Simulation summary

| Crystal | Space group | Theory | Result |
|---|---|---|---|
| Cu2Se3Si | Cc | r2SCAN | modulus of rigidity 32 GPa; elastic modulus (E) 83 GPa |
| Cu2SiTe3 | Cc | HSE06 | volume per atom 26.3 Å^3/atom |
| Ge2N4Ti | P2_1/m | r2SCAN | total magnetic moment per atom 0.00 μB per atom |
| BaC6 | P6_3/mmc | r2SCAN | volume per atom 12.2 Å^3/atom |
| Pt3Ag | R-3m | r2SCAN | B_0 217 GPa |
| FIrO15Pt7 | P3_2 | B3LYP | calculated bandgap 0.80 eV |
| Ca2SnON2 | P-3m1 | r²SCAN+rVV10 | formation energy from the elements -1.56 eV/atom |
| Sr3Sn4Se | I4/mcm | r²SCAN+rVV10 | volume per atom 30.2 Å^3/atom |
| Ti14V8SiCH3Se42 | R3 | r²SCAN+rVV10 | mass density 4.80 g/cc; energy relative to the most stable decomposition products 44 meV atom⁻¹; cohesive energy E_c 4.58 eV/atom; electronic density of states at the Fermi level N(E_F) 0.27 per eV per atom |
| AsNbO5 | P4/n | HSE06 | calculated E_g (direct) 4.97 eV; calculated electronic band gap E_g with SOC included 4.74 eV |
| MnN12Sc4Y7 | Cm | r²SCANh | mass density 5.38 g/cc; energy relative to the most stable decomposition products 93 meV atom⁻¹ |
| Ag5CuHg2Pd8 | P4/mmm | r2SCAN | volume per atom 16.1 Å^3/atom |